Calculated properties

Calculations on gaseous Y(OEt)3 (name: triethoxoyttrium) with binary-encounter-Bethe (BEB) theory on Hartree-Fock orbitals with an ωB97M-V threshold (remark: not checked against measurements) yield a ⟨σ_ion v⟩ for Maxwellian electrons at kT_e = 2 eV of 5.2e-16 m³/s, a ⟨σ_ion v⟩ for Maxwellian electrons at kT_e = 3 eV of 4.3e-15 m³/s, a ⟨σ_ion v⟩ for Maxwellian electrons at kT_e = 5 eV of 2.9e-14 m³/s and a ⟨σ_ion v⟩ for Maxwellian electrons at kT_e = 10 eV of 1.6e-13 m³/s.